Simulation summary

Compound	Symmetry	Method	Result
CaAl₂S₄ (calcium thioaluminate)	R3̄m, No. 166	MACE-MPA-0+D3(BJ) (machine-learned potential)	G_VRH 19.67 GPa; aggregate Young's modulus Y (VRH) 50.06 GPa; elastic modulus C11 87.99 GPa; elastic modulus C12 41.29 GPa; elastic modulus C13 17.28 GPa; elastic modulus C33 39.66 GPa
B1 Hf1 S1 Ti1	P3̄m1, No. 164	MACE-MPA-0 (machine-learned potential)	G_VRH 102.3 GPa; aggregate Young's modulus Y (VRH) 251.3 GPa; elastic modulus C11 276.6 GPa; elastic modulus C12 86.58 GPa; elastic modulus C13 91.66 GPa; elastic modulus C33 294.3 GPa
Al1 Lu1 O6 Sc2	R3̄, No. 148	PET-OMat-S (machine-learned potential)	G_VRH 84.28 GPa; aggregate Young's modulus Y (VRH) 212.7 GPa; elastic modulus C11 337.1 GPa; elastic modulus C12 124.2 GPa; elastic modulus C13 59.56 GPa; elastic modulus C33 224.6 GPa
C1 Cl1 O2 Si1	C2/m, No. 12	GGA-PBEsol	G_VRH 1.47 GPa; aggregate Young's modulus Y (VRH) 3.52 GPa; Hill-averaged Poisson ratio 0.194; polycrystalline longitudinal sound velocity 1.502 km s⁻¹; polycrystalline transverse sound velocity 0.925 km s⁻¹
Ba1 Ge1 Sr1	F4̄3m, No. 216	LDA	G_VRH 11.03 GPa; aggregate Young's modulus Y (VRH) 29.02 GPa; elastic modulus C11 51.25 GPa; elastic modulus C12 13.65 GPa; elastic modulus C44 7.60 GPa; Hill-averaged Poisson ratio 0.315
Al3 Pt1 Ti2	R3̄m, No. 166	SevenNet-0 (machine-learned potential)	G_VRH 57.10 GPa; aggregate Young's modulus Y (VRH) 151.2 GPa; elastic modulus C11 216.8 GPa; elastic modulus C12 106.1 GPa; elastic modulus C13 99.14 GPa; elastic modulus C33 245.4 GPa
ordered Na₀.₅Li₀.₅BeSb	P3̄m1, No. 164	PET-OMAD-S (machine-learned potential)	G_VRH 19.75 GPa; aggregate Young's modulus Y (VRH) 50.25 GPa; elastic modulus C11 108.2 GPa; elastic modulus C12 22.32 GPa; elastic modulus C13 15.12 GPa; elastic modulus C33 42.82 GPa
ordered Ca₂Sb₀.₅As₀.₅	P4/mmm, No. 123	PET-OMat-S (machine-learned potential)	G_VRH 22.83 GPa; aggregate Young's modulus Y (VRH) 56.57 GPa; elastic modulus C11 63.96 GPa; elastic modulus C12 30.03 GPa; elastic modulus C13 14.75 GPa; elastic modulus C33 78.21 GPa
ordered Sn₀.₇₅Ge₀.₂₅Se₂	C2, No. 5	GGA-PBEsol	G_VRH 7.99 GPa; aggregate Young's modulus Y (VRH) 20.12 GPa; maximum zone-centre phonon frequency ω_max of the modelled cell 281.8 1/cm; excess enthalpy over a mechanical mixture of I4̄2d GeSe₂ and I4̄2d SnSe₂ 0.515 meV per atom; Hill-averaged Poisson ratio 0.259; polycrystalline longitudinal sound velocity 2.224 km s⁻¹
Hf1 O2 Sc2	Immm, No. 71	MACE-MPA-0 (machine-learned potential)	G_VRH 81.85 GPa; aggregate Young's modulus Y (VRH) 209.5 GPa; Hill-averaged Poisson ratio 0.280; polycrystalline longitudinal sound velocity 6.073 km s⁻¹; polycrystalline transverse sound velocity 3.359 km s⁻¹; θD from the mean sound velocity 465.1 K
Cr1 Ir5	Cmmm, No. 65	MACE-MPA-0 (machine-learned potential)	G_VRH 219.5 GPa; aggregate Young's modulus Y (VRH) 551.9 GPa; Hill-averaged Poisson ratio 0.257; polycrystalline longitudinal sound velocity 5.820 km s⁻¹; polycrystalline transverse sound velocity 3.329 km s⁻¹; θD from the mean sound velocity 455.2 K
Cu2 I4 Zn1	P4̄2m, No. 111	PET-OMat-S (machine-learned potential)	G_VRH 12.17 GPa; aggregate Young's modulus Y (VRH) 31.10 GPa; elastic modulus C11 33.37 GPa; elastic modulus C12 17.68 GPa; elastic modulus C13 18.80 GPa; elastic modulus C33 32.49 GPa